Simulation summary

DFT-r2SCAN run on Mo4N3 [P63/mmc], (0001) surface finished: surface energy = 2.00 J m-2
DFT-r2SCAN run on tetragonal ZrTa3C4 [I4/mmm], (1 0 0) facet finished: surface energy = 1.70 J m-2
DFT-r2SCAN run on cubic BaSnO3 [Pm-3m], (211) surface finished: surface energy = 1.40 J m-2
DFT-r2SCAN run on orthorhombic Bi2TiO5 [Cmc21], (1 1 0) facet finished: surface energy = 0.77 J m-2
DFT-r2SCAN run on L21 Cu2MnAl, (1 1 1) facet finished: surface energy = 1.83 J m-2
r²SCAN+rVV10 run on tetragonal NdPt2In7 [I4/mmm], (1 0 0) facet finished: surface energy = 1.16 J m-2
r²SCAN+rVV10 run on orthorhombic SiSe2 [Ibam], (130) surface finished: surface energy = 0.13 J m-2
DFT-r2SCAN run on tetragonal Ti2NbTl [P4/mmm], (1 1 0) facet finished: surface energy = 1.71 J m-2
DFT-r2SCAN run on tetragonal LiScF4 (lithium scandium tetrafluoride) [I41/a], (2 1 3) facet finished: surface energy = 0.59 J m-2
r²SCAN+rVV10 run on InTeS [P21/c], (010) surface finished: surface energy = 0.43 J m-2
DFT-r2SCAN run on tetragonal Mn5Co3 [P4/mmm], (1 0 0) facet finished: surface energy = 2.10 J m-2
DFT-r2SCAN run on Fe5Ni2 [R-3m], (11-20) surface finished: surface energy = 2.25 J m-2